Calculated properties

With r²SCAN, we obtain for a (110)-oriented surface of Mn-Pd compound MnPd7 [Cmmm, orthorhombic] (a half-occupied layer of Pd termination above Pd, Pd, Pd and Mn) an E_vac − EF of 4.78 eV. With r²SCAN, we obtain for a (110)-oriented surface of Zr-Au-Bi compound Zr6AuBi [Pm-3, cubic] (AuBi termination above 2 Zr) an E_vac − EF of 4.18 eV. With r²SCAN, we obtain for a (001)-oriented surface of cobalt aluminum silicide Co3Al2Si [P4/mmm, tetragonal] (Al termination above Co) an E_vac − EF of 3.56 eV. Calculations on the (321) surface of Zr9Pt11 [I4/m] (ending in Zr2Pt2 over Zr2Pt2 and Zr) with r²SCAN yield an E_vac − EF of 3.76 eV. Calculations on a (100)-oriented surface of palladium phosphide PdP3 [Im-3, cubic] (P termination above P and Pd) with r²SCAN yield an E_vac − EF of 5.60 eV. Calculations on a (011)-oriented surface of strontium rhodium arsenide SrRh5As2 [Immm, orthorhombic] (a half-occupied layer of Sr termination above Rh) with r²SCAN yield an E_vac − EF of 2.84 eV. Calculations on a (0001)-oriented surface of molybdenum selenide Mo9Se11 [P63/m, hexagonal] (Se termination above 3 Mo, 3 Se and Mo3Se3) with r²SCAN yield an E_vac − EF of 5.66 eV. Calculations on a (10-10)-oriented surface of niobium nitride Nb5N6 [P63/mcm, hexagonal] (a half-occupied layer of NbN2 termination above Nb2N2) with r²SCAN yield an E_vac − EF of 3.98 eV.